Q: What does ωB97X-D3(BJ) give for the gas-phase protolysis TiHCpCl2 + H2 → TiH2CpCl + HCl?
A: The Ti–Cl interatomic distance for the bond that reacts in the first reactant is 2.21 Å, the first-reactant Mayer bond order for the Ti–Cl bond that undergoes reaction is 1.11, the Hirshfeld charge of Ti in the first reactant is 0.33 e, the length of the reacting H–H bond in the second reactant is 0.76 Å and the MBO of the reacting H–H bond in reactant 2 is 1.00.

Q: What does ωB97X-D3(BJ) give for the transition state of the gas-phase ligand exchange Ti(CH3)Cl3 + Zn(C2H5)2 → Ti(C2H5)(CH3)Cl2 + Zn(C2H5)Cl (singlet path)?
A: The r_Ti–Cl (breaking bond) is 2.44 Å, the Mayer bond index of the breaking Ti···Cl bond is 0.69, the r_Zn–C (breaking bond) is 2.12 Å, the Mayer bond index of the breaking Zn···C bond is 0.51, the length of the forming Ti–C bond is 2.27 Å and the Mayer bond order of the developing titanium–carbon bond is 0.61.

Q: What does ωB97X-D3(BJ) give for the gas-phase ligand exchange Ti(CH3)Cl3 + Al(C2H5)3 → Ti(C2H5)(CH3)Cl2 + Al(C2H5)2Cl?
A: The Ti–Cl interatomic distance for the bond that reacts in the first reactant is 2.17 Å, the first-reactant Mayer bond order for the Ti–Cl bond that undergoes reaction is 1.15, the Hirshfeld charge of Ti in the first reactant is 0.45 e, the d(Al–C) of the reacting bond in the second reactant is 1.96 Å, the Mayer's bond order for the reacting aluminum-carbon bond in the second-listed reactant is 1.03 and the Hirshfeld charge of the aluminum atom in the second reactant is 0.57 e.

Q: What does ωB97X-D3(BJ) give for the reactant complex of the gas-phase protolysis Ti(CH3)Cl3 + HCOOH → Ti(HCOO)(CH3)Cl2 + HCl (singlet)?
A: The Ti–Cl distance (bond broken in the reaction) is 2.29 Å, the Mayer bond order of the Ti–Cl bond broken in the reaction is 0.87, the H–O distance (bond broken in the reaction) is 0.99 Å, the Mayer bond order of the H–O bond broken in the reaction is 0.87, the r_Ti–O (bond formed during the reaction) is 2.21 Å and the Ti-O Mayer bond order (bond formed by the reaction) is 0.28.

Q: What does ωB97X-D3(BJ) give for the gas-phase ligand-exchange reaction TiH3Cl + SiH4 → TiH4 + SiH3Cl?
A: The Ti–Cl interatomic distance for the bond that reacts in the first reactant is 2.17 Å, the first-reactant Mayer bond order for the Ti–Cl bond that undergoes reaction is 1.12, the Hirshfeld charge of Ti in the first reactant is 0.52 e, the d(Si–H) of the reacting bond in the second reactant is 1.48 Å, the Mayer's bond order for the reacting silicon-hydrogen bond in the second-listed reactant is 0.96 and the Hirshfeld charge of the silicon atom in the second reactant is 0.29 e.